pristine (10-10) face of AlN, ordered monolayer of the thiol C11H25NS (R-SH → RS* + H*, R = 11-aminoundecyl, H* on a surface anion), 3.24 × 10¹⁴ molecules/cm², 1 per cell by rev-vdW-DF2 (remark: this kind of calculation missed its lab check; such tilts were far too large) → tail tilt angle θ from the surface normal 54 degrees
amorphous HfAl2O5, reaction Hf-O + H2 → Hf-H + H-O of one molecule with one Hf-O bond, at one 2.09 Å bond picked for a low transition state, with the attacked Hf bonded to 6 O, and the leaving O to 2 Al and 1 Hf at angles of 99° and 111° to the bond by r2SCAN on r2SCAN+rVV10 geometries (remark: the same calculation in r2SCAN+rVV10 missed its lab check on reaction energies; a learned potential made the glass; other bonds change too; the search is unsure in glasses with a metal; the attacked bond doesn't fully break) → reaction energy relative to the gas-phase molecule and the pristine glass (negative = exothermic) 1.10 eV
H-containing As vacancy near the interface of Al2O3 on an Ga-terminated GaAs(001) surface, 1.7 Å into GaAs from interface 1 (cation-terminated top (001) face of GaAs, in contact with Al2O3) by TASK (remark: one site in one model; the passivant doesn't stay bonded at the defect; includes a wider rearrangement of the stack; its depth differs with its charge; the same calculation in HSE06 missed its lab check) → (+2/0) charge transition level above the VBM of GaAs 0.19 eV, (0/-2) charge transition level above the VBM of GaAs 1.11 eV
Mn-on-Si substitution at the tetragonal-MoSi2(110)/3C-SiC(111) coincidence interface, Si-terminated on the SiC side, area per solute 0.71 nm², supercell with 4:9 surface cells, rotation angle 0.1°, in-plane strains in SiC of -2% and -2.3% by PBEsol (remark: not checked against measurements; an idealized interface, with no sites tried inside the SiC) → energy of the solute at its most stable segregation site minus that on a substitutional site in bulk MoSi2 -1.22 eV